Calculated properties

crystal & symmetry & case & functional & remark & result \\
\hline
InGeGaTe3 & I4mm & +2% biaxial strain in the (100) plane & PBEsol & without LO-TO splitting & maximum zone-center phonon frequency (no LO-TO splitting) 143 cm⁻¹ \\
zirconium molybdenum nitride ZrMoN & No. 31 & - & r2SCAN & - & DOS near EF (about ±0.2 eV) 0.530 states/eV per atom; intraband plasma frequency ωp (isotropic average) 4.249 eV; direction-averaged ρλ 12.30 10⁻¹⁶ Ω m² \\